When a Ge substitutional on As in ordered Ta0.5Nb0.5As0.5P0.5 (space group Imm2, #44) (1 of 9 replaced) is calculated with DFT-PBE (remark: doubtful: it includes the strain energy of another functional's geometry), the substitution energy is 0.99 eV.
When Cu substituting for Pt in L11 PtPd (space group R-3m) (1 in 16) is calculated with DFT-r2SCAN (remark: doubtful: it includes the strain energy of another functional's geometry), the substitution energy is -0.11 eV.
When a P substitutional on C in HfZrCN (space group R3m, #160) (1 of 7 replaced) is calculated with PET-OMAD-S (machine-learned potential), the substitution energy is 1.07 eV.
We ran DFT-PBE on a N substitutional on C (5-fold site) in rhombohedral aluminum carbide (1 of 12 replaced) (remark: doubtful) and found that its substitution energy is -1.34 eV.